We ran HISS on an O vacancy near the interface of amorphous SiO2 on amorphous InGaZnO4 (0.1 Å into the amorphous SiO2 from interface 2, at a site bonded to 2 In + 1 Si) (remark: one site in one model; a metastable level in HSE06; the same calculation in HSE06 missed its lab check) and found that its E(+1/0) − E_V, with E_V of amorphous InGaZnO4 is 2.04 eV.